Computed values

fourth transition state in the aqueous cleavage of the Si-N bond of Si(OH)F2-NHSiH3 (a cluster model of silicon nitride) by F⁻, 3 further explicit waters, etchant at 1 mol/L, associative path; at this point: Si-N breaks by ωB97M-V/SMD//B3LYP-D4 -> Si-N Wiberg bond order (bond to the leaving group) 0.10, intrinsic atomic orbital charge on the central Si 1.97 e, intrinsic atomic orbital charge on the leaving N -1.00 e
Al at Hf's lattice site in an m-HfO2(001) stack between TaC(001) electrodes, within the monoclinic HfO2 layer, d = 8.7 Å from the electrode's outermost plane, interface 1, 7 O neighbours, 7.5×10¹³ cm^-2 by DFT (r2SCAN) (remark: one site in one model) -> charge state at the electrode's Fermi level -1 e, number of Bader electrons that the electrode gains from the defect -0.38, Bader charge of the Al atom 2.60 e, length of the Al atom's shortest bond, to O 1.85 Å
(CH3)3CNH2(ads) on NH-precovered Rh(111) with a NH areal density of 7.9 × 10^14 cm⁻², supercell area of 1.01 nm² by RPBE//rev-vdW-DF2 (remark: the same calculation in rev-vdW-DF2 missed its lab check on clean surfaces; it binds differently on the clean surface) -> change in adsorption energy from the clean surface (positive if weaker) 0.44 eV
unimolecular decomposition of GeF2Cl(g) to GeFCl(g) and F(g) by B2GP-PLYP-D3(BJ)//ωB97X-D3(BJ) (remark: not checked against measurements) -> bond dissociation energy at 0 K 3.03 eV
the reaction Cl2* → 2 Cl* on Si-terminated IrSi(011) (axes b < a < c) by r2SCAN+rVV10//rev-vdW-DF2 (remark: the same calculation in rev-vdW-DF2 missed its lab check; no saddle, as the path falls straight to the products; a reactant or product has no intact minimum) -> energy of the proposed path's top relative to the gas-phase reactant -1.47 eV
the reaction Ir(acac)(CO)2(g) + 10 H2O(g) → Ir(s) + 7 CO2(g) + 27/2 H2(g), acac: acetylacetonate by rev-vdW-DF2 (remark: this method missed its lab check, putting depositions too far uphill) -> electronic reaction energy 4.14 eV, reaction free energy with each gas at 1 bar (200 °C) -3.14 eV, reaction free energy with each gas at 1 bar (300 °C) -4.15 eV, reaction free energy with each gas at 1 bar (400 °C) -5.20 eV
amorphous gallium zinc oxide with an atomic Ga:Zn ratio of 1:2, O atom (bonded to 2 Ga and 1 Zn at 1.83 to 1.97 Å), quenched, defect-free, sample ID 2 by r2SCAN with semicore states (remark: such values missed their lab check; a learned potential made the glass) -> quadrupole coupling C_Q of ¹⁷O 3.96 MHz
gaseous Mo(CO)4(PMe3)⁺, doublet, cation of: tetracarbonyl(trimethylphosphine)molybdenum by ωB97X-D3(BJ) -> Hirshfeld charge on the Mo atom 0.38 e, least positive Hirshfeld charge on one carbonyl ligand 0.02 e, most positive Hirshfeld charge on one carbonyl ligand 0.10 e, Hirshfeld charge on the trimethylphosphine ligand 0.43 e, Hirshfeld spin population on the Mo atom 0.73, lowest Hirshfeld spin population on one carbonyl ligand 0.00
sinoite (disilicon dinitride oxide), germanium substituting for silicon (GeSi), charge -1, spin 1/2, about C1 symmetry, nucleus: Si with 1 O at 1.61 Å and 3 N at 1.73 to 1.75 Å, 2.99 Å from the atom with the most spin by hybrid DFT (HSE06) (remark: this charge is never the stable one) -> net spin on the atom (in its Voronoi cell) 0.004 electrons, net s spin on the atom (in its PAW sphere) -0.001 electrons, net p spin on the atom (in its PAW sphere) -0.001 electrons
the gas-phase dissociation NbO2(OH) → NbO(OH) + O by ωB97M-V//ωB97X-D3(BJ) (remark: not checked against measurements) -> bond dissociation energy at 0 K 6.69 eV
amorphous InGaZnO4 (cooled at 3 K/ps), In atom (with a share of the trapped electrons; neighbours O at 2.12, 2.19, 2.20, 2.28 and 2.28 Å; nearest metal In at 2.96 Å; 2.07 Å from the defect) at an O vacancy holding one H (charge -1; as H on metal; the missing O was bonded to 3 In; nearest metals In at 1.6 Å, In at 2.1 Å, In at 2.2 Å, Ga at 2.9 Å and Ga at 3.5 Å) by DFT (r2SCAN) (remark: not checked against measurements; a learned potential made the glass; metals trap two of the electrons, and in HSE06 such forms are almost never as stable as charge +1; without the cell's charged background, about 0.2 eV higher per unit of positive charge; with the core hole its sign may differ) -> initial-state In 1s binding-energy shift (relative to its element's mean in the defect-free film) -0.13 eV, initial-state In 1s binding-energy shift (relative to the same atom without the defect) 0.31 eV
gas-phase ion-pair formation e⁻ + Sc(MeCp) → Sc⁺ + MeCp⁻ + e⁻ by r2SCAN-D4//ωB97X-D3(BJ) (remark: not checked against measurements; an electronic state is unsure) -> thermochemical threshold energy at 0 K 8.46 eV
amorphous indium gallium oxide with an atomic In:Ga ratio of 3:1, Ga atom (neighbours O at 1.80, 1.83 and 1.85 Å; H at 1.69 Å; nearest metal Ga at 3.11 Å; 1.69 Å from the defect) at an O vacancy holding one H (charge +1; as H on metal; the missing O was bonded to 2 In and 2 Ga; nearest metals Ga at 2.0 Å, In at 2.1 Å, Ga at 2.3 Å, In at 2.7 Å and Ga at 3.3 Å) by HSE06 ΔSCF on r2SCAN geometries (remark: not checked against measurements; a learned potential made the glass; without the cell's charged background, about 0.2 eV higher per unit of positive charge) -> core-level Ga 2p binding-energy shift (relative to its element's mean in the defect-free film) -0.08 eV
gaseous WCl3(OH)⁻, quartet, anion of: trichloro(hydroxo)tungsten by r2SCAN-D4//ωB97X-D3(BJ) (remark: the doublet is spin-contaminated, so the true gap may differ much) -> electronic energy of the doublet relative to the quartet 0.28 eV
isolated neutral He–Pd diatomic system, energies in the center-of-mass system, collision at zero impact parameter, lowest state found by scalar-relativistic ωB97M-V (remark: not checked against measurements) -> distance of closest approach (at 1 eV) 1.506 Å, distance of closest approach (at 3 eV) 1.306 Å, distance of closest approach (at 10 eV) 1.075 Å, distance of closest approach (at 30 eV) 0.856 Å, distance of closest approach (at 100 eV) 0.622 Å, distance of closest approach (at 300 eV) 0.4408 Å
zinc-blende Si0.5Ge0.5 (F-43m), sulfur substituting for silicon (SSi), ordered-alloy cell, N↑ − N↓ equivalent to 1 μB with defect charge +1 and 0 μB with defect charge 0 by DD-r2SCAN -> mass-weighted displacement ΔQ between the charge states (+1/0) 0.54 amu^½ Å, largest displacement of an atom between the charge states (+1/0) 0.02 Å
wurtzite Al0.75Sc0.25N with La on 16.7% of the cation sites, (0001) film at -3% biaxial strain, one quasi-random Al28Sc12La8N48 cell, single domain by r2SCAN+rVV10 (remark: not checked against measurements) -> piezoelectric constant e33 1.16 C/m², piezoelectric constant e31 -0.83 C/m², piezoelectric constant e15 -0.87 C/m², piezoelectric constant e31,f of a clamped film -1.33 C/m²
quartz (silica) (P3_221), carbon–germanium defect pair (CSi–GeSi), charge +1, spin 1/2, about C1 symmetry, nucleus: Si with 4 O at 1.61 to 1.62 Å, 4.17 Å from the atom with the most spin by hybrid DFT (HSE06) -> net spin on the atom (in its Voronoi cell) 0.000 electrons
stack of monoclinic HfO2(001) between Ti3AlC(001) electrodes by hybrid DFT (HSE06) (remark: one small model of the interface; run without spin) -> number of Bader electrons gained by the electrode per interface area -2.77 per nm²
silicon, magnesium interstitial (Mg_{i}), M_tot = 0 μ_B at q = +2, M_tot = 1 μ_B at q = +1 by hybrid DFT (HSE06) (remark: depends on the cell's size; such values missed their lab check) -> emission width at 0 K (electron capture at charge +2) 0.03 eV, emission width at 0 K (hole capture at charge +1) 0.03 eV
gas-phase reaction WOBr4 + SiH4 → W(O)HBr3 + SiH3Br by transition-state theory on ωB97M(2)//PBE0-D3(BJ) (remark: not checked against measurements) -> log10 of the rate per molecule in s⁻¹ under 100 Pa of the co-reactant (200 °C) -5.4, log10 of the rate per molecule in s⁻¹ under 100 Pa of the co-reactant (300 °C) -4.0, log10 of the rate per molecule in s⁻¹ under 100 Pa of the co-reactant (400 °C) -3.0
H2 adsorbed on the Co (0001) facet by RPBE//rev-vdW-DF2 (remark: the same calculation in rev-vdW-DF2 missed its lab check) -> adsorption energy (negative if bound) -0.02 eV
the reaction Ru(C6H6)(chd)(g) + 5 H2(g) → Ru(s) + 6 C2H4(g), chd: 1,3-cyclohexadiene by r2SCAN+rVV10//rev-vdW-DF2 (remark: this method missed its lab check, putting depositions too far uphill) -> electronic reaction energy 0.27 eV, reaction free energy with each gas at 1 bar (200 °C) -0.21 eV, reaction free energy with each gas at 1 bar (300 °C) -0.43 eV, reaction free energy with each gas at 1 bar (400 °C) -0.63 eV
gaseous Si(vinyl)4, name: tetravinylsilane by PBE0-D3(BJ)//ωB97X-D3(BJ) (remark: not checked against measurements) -> vertical ionization energy 9.20 eV, adiabatic ionization energy (the cation is rearranged) 7.23 eV